crystal; space group; system; theory; result
InGa2N3; R3; -1.2% biaxial strain in the (0001) plane; SevenNet-0 (machine-learned potential); "E_strained − E_unstrained 3.667 meV atom⁻¹; mean in-plane stress (negative in compression) -3.846 GPa"
ordered Hg0.5Zn0.5Se0.25S0.25Te0.5; P3m1; +1.5% axial strain in the [0001] direction; CHGNet 0.3.0 (machine-learned potential); "E_strained − E_unstrained 0.610 meV atom⁻¹; uniaxial stress (+ tensile, − compressive) 0.497 GPa"
TlInN2; P3m1; ε_biax = -1% in the (10-10) plane; DFT (PBE); "E_strained − E_unstrained 1.761 meV atom⁻¹; mean in-plane stress (negative in compression) -1.627 GPa"
SnMgSTe; R3m; ε_biax = -1% in the (0001) plane; r2SCAN+rVV10; "E_strained − E_unstrained 1.416 meV atom⁻¹; mean in-plane stress (negative in compression) -0.905 GPa"
hexagonal YAlO3; P63/mmc; +1.5% biaxial strain in the (11-20) plane; PET-OMat-S (machine-learned potential); "E_strained − E_unstrained 4.363 meV atom⁻¹; mean in-plane stress (negative in compression) 3.919 GPa"
Cd2AsBr; P3m1; under biaxial strain of +1% in the (0001) plane, other dimensions fixed; DFT (PBEsol); "E_strained − E_unstrained 1.480 meV atom⁻¹; mean in-plane stress (negative in compression) 0.978 GPa"
MgNiO2; C2/m; under biaxial strain of +1.5% in the (001) plane, other dimensions fixed; rigid-ion Morse (force field); "E_strained − E_unstrained 5.352 meV atom⁻¹; mean in-plane stress (negative in compression) 5.821 GPa"
MgZnHfSnO6; R3; uniaxial strain ∥ [0001]: +2.4%, transverse dimensions constant; DFT (PBEsol); "E_strained − E_unstrained 4.747 meV atom⁻¹; uniaxial stress (+ tensile, − compressive) 5.911 GPa"
In2GaAl3N6; Cm; ε_biax = +1.5% in the (001) plane; DFT (PBE); "E_strained − E_unstrained 5.034 meV atom⁻¹; mean in-plane stress (negative in compression) 4.295 GPa"
gallium nitride; -; under biaxial strain of +2.4% in the (11-20) plane, other dimensions fixed; Stillinger-Weber (force field); "E_strained − E_unstrained 19.54 meV atom⁻¹; mean in-plane stress (negative in compression) 10.94 GPa"
bromellite (beryllium oxide); -; under biaxial strain of +1% in the (0001) plane, other dimensions fixed; DFT (PBEsol); "E_strained − E_unstrained 2.145 meV atom⁻¹; mean in-plane stress (negative in compression) 5.379 GPa"
CdZn2SSe2; Cm; +0.5% axial strain in the [100] direction; DFT (PBE); "E_strained − E_unstrained 0.127 meV atom⁻¹; uniaxial stress (+ tensile, − compressive) 0.398 GPa"